DFT results

With rev-vdW-DF2, we obtain for HfCp(NMe2)3 adsorbed on bare RuAl(110) (coverage 1.00 per nm², intact) (remark: partly dissociated, with a bond stretched by over 18%; at best metastable, as a reacted form is lower in r2SCAN+rVV10) a minimum Hf-Ru distance between adsorbate Hf and surface Ru of 2.88 angstrom.
Calculations on Hf(NEt2)4 adsorbed on bare Ru(0001) (non-dissociative adsorption, θ = 0.63 nm⁻²) with vdW-DF2 yield a minimum Hf-Ru distance between adsorbate Hf and surface Ru of 3.07 angstrom.